DFT results

boron impurity at the CSL Σ5 (210)[001] symmetric tilt boundary in fcc copper, one solute atom per 0.86 nm²
functional: r²SCAN
remark: not checked against measurements
solute energy at the most stable free-surface site on either side of the fracture, relative to interstitial solution in bulk Cu (negative = segregates): -1.10 eV